Crystal; Case; Functional; Remark; Shortest O(adsorbate)-Hf(surface) bond length [angstrom]; Shortest C(adsorbate)-O(surface) bond length [angstrom]; Largest change in carbon-oxygen bond length on adsorption [angstrom]; Largest change in carbon-hydrogen bond length on adsorption [angstrom]
HCHO on the hydroxylated (1̄11) facet of monoclinic-phase HfO₂ bearing both terminal (2.3 nm⁻²) and bridging (2.3 nm⁻²) OH; molecular adsorption, coverage 0.76 nm⁻²; r2SCAN+rVV10; a bond of the surface opens; 2.03; 1.45; 0.164; -0.011